We ran r2SCAN with HSE06 band edges on a B atom occupying a Si lattice site in MgLi<sub>2</sub>Si (P-43m) (at the allowed chemical potentials that minimize its formation energy) and found that its formation energy in the 0 charge state with the Fermi level at the valence band maximum is 2.06 eV and its formation energy in the -1 charge state with the Fermi level at the valence band maximum is 2.07 eV.